Compound	Case	Method	Remark	Result
low-cristobalite SiO2(101) carrying 4.9 Si-H moieties per nm²	reaction Si-H* + Hf(MeCp)2Me(OMe) → Si-OMe* + HfH(MeCp)2Me (Hf(MeCp)2Me(OMe) = methoxo(methyl)bis(methylcyclopentadienyl)hafnium), 1.63 nm² supercell, gas pressure 10 Pa	transition-state theory on HSE06-D3(BJ)//r²SCAN+rVV10	r2SCAN+rVV10 missed its lab check on sticking probabilities; a lower path may exist	activation energy of the reaction from the adsorbed state, from the local Arrhenius slope at 250 °C 1.15 eV; log10 of the first-order rate constant for reaction of the adsorbed species, in s⁻¹, at 250 °C -1.1; log10 of the backward rate constant (s⁻¹) at 250 °C 1.7; log10 of the reactive sticking probability at 250 °C -12.8
hydrogen-terminated 4H-SiC(0001) surface with one H bonded to each topmost Si	reaction Si-H* + MoCl5 → Si-MoCl4* + HCl, 0.98 nm² supercell	r²SCAN+rVV10	not checked against measurements; on the hexagonally stacked one of this polytype's two terraces	reaction energy from the separated reactants to the separated products 1.62 eV
amorphous HfO2 with 6.7 OH/nm² after Mo(cht)(CO)3 → Mo(cht)(CO)2* + CO	H2 adsorbed, 1.19 nm² supercell	transition-state theory on optB88-vdW//r²SCAN+rVV10	not checked against measurements; one patch of a glass that a learned potential made; the precursor's own reaction is doubtful; the reference surface relaxed to a lower form	log10 of the rate coefficient for molecular desorption in s⁻¹ at 150 °C 12.9; log10 of the rate coefficient for molecular desorption in s⁻¹ at 250 °C 13.0; log10 of the rate coefficient for molecular desorption in s⁻¹ at 350 °C 13.0; log10 of the rate coefficient for molecular desorption in s⁻¹ at 450 °C 13.0
bare (100) face of TiN	tricarbonyl(trimethylenemethane)ruthenium adsorbed on a full inhibitor layer of dichlorodimethylsilane (bound by SiMe2Cl2 → SiC2H6Cl* + Cl*; 1.7 per nm²), 1.78 nm² supercell	transition-state theory on r²SCAN+rVV10	not checked against measurements; its electronic state is in doubt; with estimated vibrations	Arrhenius desorption activation energy of the intact molecule at 250 °C 1.05 eV; log10 of the pre-exponential factor for molecular desorption in s⁻¹ at 250 °C 17.5; log10 of the rate coefficient for molecular desorption in s⁻¹ at 150 °C 4.9; log10 of the rate coefficient for molecular desorption in s⁻¹ at 250 °C 7.4; log10 of the rate coefficient for molecular desorption in s⁻¹ at 350 °C 9.0
Si0.5Ge0.5(100), with OH on each dimer's Si and H on its Ge, on alternate sides of the row	reaction O-H* + HfCl4 → O-HfCl3* + HCl, 1.22 nm² cell, gas at 10 Pa	transition-state theory on r²SCAN+rVV10	this method missed its lab check on sticking probabilities; one random arrangement of the alloy	log10 of the net rate per site in s⁻¹ at 150 °C, ignoring competing reactions 4.1; log10 of the net rate per site in s⁻¹ at 250 °C, ignoring competing reactions 4.0; log10 of the net rate per site in s⁻¹ at 350 °C, ignoring competing reactions 3.6; log10 of the net rate per site in s⁻¹ at 450 °C, ignoring competing reactions 3.2
native oxide of molybdenum, modeled as amorphous MoO3 with 4.1 OH per nm²	reaction O-H* + Ru(tmm)(CO)3 → O-Ru(CO)3(tmm·H)* (Ru(tmm)(CO)3 = tricarbonyl(trimethylenemethane)ruthenium) at a full inhibitor layer of bis(dimethylamino)dimethylsilane (bound by SiMe2(NMe2)2 + H* → SiC4H12N* + C2H7N; 2.0 per nm²), 1.46 nm² supercell	rev-vdW-DF2//r²SCAN+rVV10	not checked against measurements; a structure isn't fully relaxed; from a constrained structure, not a true saddle; one patch of a glass that a learned potential made	ΔE‡ relative to the separated reactants 1.19 eV; reaction barrier from the adsorbed state 1.63 eV; E_TS(inhibited) − E_TS(uninhibited), each at its best site 1.01 eV
bare (111) face of copper	dimethylbis(methylcyclopentadienyl)hafnium adsorbed on a full inhibitor layer of butanethiol (bound by BuSH → C4H9S* + ½ H2; 6.1 per nm²), less one molecule per cell,, 1.48 nm² supercell, gas pressure 10 Pa	transition-state theory on rev-vdW-DF2//r²SCAN+rVV10	not checked against measurements; with estimated vibrations	log10 of the equilibrium fractional coverage by the intact molecule at 250 °C, ignoring reactions -10.1
a-Ta2O5:OH (4.7 per nm²) with O-Mo(C6H6)(C6H6·H)* from the O-H* + Mo(C6H6)2 step	reaction Mo(C6H6)(C6H6·H)* + H2 → MoH(C6H6)(C6H6·H)* + H* (with that H on an atom that held the fragment), 1.27 nm² supercell, gas pressure 10 Pa	transition-state theory on ωB97M-V//r²SCAN+rVV10	not checked against measurements; a lower path may exist; one patch of a glass that a learned potential made; the slab has a lower form; with estimated vibrations	log10 of the first-order rate constant for reaction of the adsorbed species, in s⁻¹, at 250 °C -1.2
bare W(110)	reaction ZrCp(NMe2)3 → C11H22N3Zr* + H* (by C-H scission; ZrCp(NMe2)3 = (cyclopentadienyl)tris(dimethylamido)zirconium) at a full inhibitor layer of (dimethylamino)trimethylsilane (bound by SiMe3(NMe2) → SiC5H14N* + ½ H2; 2.0 per nm²), less one molecule per cell,, 1.48 nm² cell	r²SCAN+rVV10	an unconfirmed saddle	C–H distance between the reacting atoms in the transition state 1.38 Å; H–W distance between the reacting atoms in the transition state 1.87 Å; C–W distance between the reacting atoms in the transition state 2.43 Å
hydroxylated monoclinic ZrO2(-111), with 4.5 bridging OH per nm², carrying the product of O-H* + Ru(dmpd)2 → O-Ru(dmpd)* + Hdmpd	reaction Ru(dmpd)* + H2 → RuH(dmpd)* + H* (with that H on an atom that held the fragment), 1.33 nm² cell	ωB97M-V//r²SCAN+rVV10	not checked against measurements; the precursor's own reaction is doubtful	ΔE‡ relative to the separated reactants 0.34 eV; ΔE, separated reactants → adsorbed products -0.59 eV
uncovered cubic TaN(100) in a distorted form	HfCl4 adsorbed on a full inhibitor layer of 3-hexyne (bound by hexyne → C6H9* + ½ H2; 3.2 per nm²), 1.54 nm² supercell	transition-state theory on rev-vdW-DF2//r²SCAN+rVV10	not checked against measurements; its electronic state is in doubt; the ideal slab's distortion is peculiar to this cell; with estimated vibrations	log10 of the rate coefficient for molecular desorption in s⁻¹ at 150 °C 12.8
bare Mo(110)	reaction C5H14NSi* → CH2* + C4H12NSi* at a full inhibitor layer of (dimethylamino)trimethylsilane (bound by SiMe3(NMe2) → SiC5H14N* + ½ H2; 2.0 per nm²), 1.54 nm² cell	r²SCAN+rVV10	this method missed its lab check on layers' densities and losses	energy barrier to reaction 0.28 eV